{"compound": "NaB6C", "space_group": "Amm2", "method": "DFT (PBEsol)", "mean electronic relative permittivity": 7.114, "long-wavelength refractive index (mean over directions)": 2.667}
{"compound": "SrScPt2Zn", "space_group": "I-4m2", "method": "DFT (PBEsol)", "bulk modulus [GPa]": 94}
{"compound": "PtCoNi2Si2", "space_group": "P4mm", "method": "DFT-LDA", "volume [Å³ per atom]": 11.6}
{"compound": "Nb2RhAl3", "space_group": "P63/mmc", "system": "(10-10) surface, 9.0 Å film", "method": "hybrid DFT (HSE06)", "work function [eV]": 3.87}
{"compound": "Sc6RuTeSe", "space_group": "P-6", "method": "PET-OMAD-S (machine-learned potential)", "transverse speed of sound in a polycrystal [km/s]": 2.490, "elastic Debye temperature [K]": 303.9}
{"compound": "Ba2MgPd4In3", "space_group": "C222", "system": "Sr_{Ba}, 1/6 substitution", "method": "hybrid DFT (HSE06)", "substitution energy [eV]": -0.01}
{"compound": "Cd2SSe", "space_group": "Pmmn", "system": "(100) surface, 7.8 Å film", "method": "rMS-RPBEl", "remark": "doubtful: it includes the strain energy of another functional's geometry", "surface energy [J/m²]": 0.37}
{"compound": "Mg3Pd4Al", "space_group": "I4/mmm", "method": "optB86b-vdW", "density of states within about 0.4 eV of the Fermi level [states/eV per atom]": 0.386}
{"compound": "La3Ag3In", "space_group": "P-1", "system": "Au_{Ag} (next to 1 Ag, 1 In and 7 La), 1/12 substitution", "method": "N12", "remark": "doubtful: it includes the strain energy of another functional's geometry", "substitution energy [eV]": -0.95}
{"compound": "SrNi4Ga2", "space_group": "I4/mcm", "method": "DFT (r2SCAN)", "volume [Å³ per atom]": 14.9}
{"compound": "rhombohedral tungsten(IV) sulfide", "system": "2D form, 1 layer thick", "method": "rev-vdW-DF2", "cleavage energy [J/m²]": 0.37}
{"compound": "Ba3ScTi2O9", "space_group": "P-3m1", "system": "Bi_{Ti}, 1/4 substitution", "method": "rMS-RPBEl", "density of states within about 0.4 eV of the Fermi level [states/eV per atom]": 0.326, "spin polarisation near the Fermi level [%]": -28.26, "net spin moment of the cell [μB]": 0.983, "largest spin moment on one atom [μB]": 0.172}